## Li1 O3 Rb1 Zn2 [No. 136]
r²SCAN+rVV10 results
bulk elastic modulus: 86 GPa

## Ge1 In2 S1 [No. 122]
r²SCAN+rVV10 results
crystallographic density D_x: 5.06 g/cc
formation energy with respect to competing phases: 32 meV per atom
cohesive energy per atom: 3.42 eV per atom

## Hg2 K1 Pd3 [No. 191], (11-20) facet
DFT (r2SCAN) results
work function Φ: 3.59 eV

## Ge1 Nd2 P1 [No. 63]
hybrid DFT (HSE06) results
remark: 4f levels left out
theoretical E_gap: 0.00 eV